| Crystal | Symmetry | Case | Functional | Remark | Result |
|---|---|---|---|---|---|
| AlB3P2As2 | P3m1 | - | PET-OMat-S (machine-learned potential) | - | elastic tensor component C44 63.27 GPa; ν (Hill average) 0.224; Vickers hardness predicted by an empirical model 11.43 GPa; polycrystalline P-wave velocity 7.435 km/s; polycrystalline transverse sound velocity 4.437 km/s; Debye temperature derived from elastic moduli 597.6 K |
| L12 Ru3Nb | - | - | PBEsol | - | wavenumber of the lowest-lying optical phonon at the Brillouin zone centre (negative if imaginary) 141.9 cm^-1 |
| Al2GaAgIr2Ti3 | Amm2 | - | PBEsol | without LO-TO splitting | highest optical phonon frequency at Γ 360 cm^-1 |
| LiCaCoH6 | F-43m | -1% biaxial strain in the (110) plane | MACE-MPA-0 (machine-learned potential) | - | atomic volume 8.6 Å³ per atom |
| CsN3 | R-3m | - | r2SCAN | - | atomic volume 27.8 Å³ per atom |
| In2CdGeSb3As | Cm | - | r2SCAN | - | polycrystalline transverse sound velocity 2.061 km/s; Debye temperature derived from elastic moduli 216.2 K |
| V2MoN3 | R32 | on the lattice of Ta2MoN3 | PBEsol | - | N(E) within ~0.2 eV of EF 0.516 states/eV per atom |
| Ni2NbW6Ta3 | Immm | - | PBEsol | - | wavenumber of the lowest-lying optical phonon at the Brillouin zone centre (negative if imaginary) 108.4 cm^-1 |
| HfNbSi2O7 | C2 | on the lattice of HfVSi2O7 | HSE06 | - | calculated Eg 0.00 eV |
| MgRhAl | P-62m | - | BLYP | - | N(E) within ~0.2 eV of EF 0.361 states/eV per atom |
| HgMg5O6 | P-6m2 | - | HSE06 | - | calculated minimum direct energy gap 1.104 eV; median optical transition energy 10.01 eV |
| AuKI2 | P63/mmc | - | PET-MAD-S 1.6 (machine-learned potential) | doubtful: it relaxed to a cell whose proportions differ from the given one's by over 8% | elastic tensor component C44 1.42 GPa; ν (Hill average) 0.385; polycrystalline P-wave velocity 1.658 km/s; polycrystalline transverse sound velocity 0.716 km/s; Debye temperature derived from elastic moduli 64.25 K |
| HfTiC2 | R-3m | on the lattice of TiVC2 | r2SCAN | - | out-of-plane (c-axis) ρλ product 22.74 10⁻¹⁶ Ω m² |
| Si5C3Sn2 | Imm2 | - | SevenNet-l3i5 (machine-learned potential) | - | heat of formation 0.18 eV/atom |
| Cd2Cs2SSe2 | C2/m | +1% biaxial strain in the (100) plane | r2SCAN | - | strain-induced change in total energy 0.774 meV per atom; mean biaxial stress (tension positive) 0.369 GPa |
| AlB4N5 | R3m | at 15 GPa | LAK | - | calculated minimum direct energy gap 4.981 eV |